* Ra2SrPaO6 (C2/m, no. 12): r2SCAN plasma frequency 0.99 eV, rms Fermi velocity 1.39 ×10⁵ m/s, resistivity times mean free path 76.2 ×10⁻¹⁶ Ω m², lowest plasma frequency 0.93 eV, highest plasma frequency 1.07 eV, resistivity times mean free path along best axis 63.4 ×10⁻¹⁶ Ω m²
* Sc2AuGa (P4/mmm, no. 123): r2SCAN states at the Fermi level 0.66 per eV per atom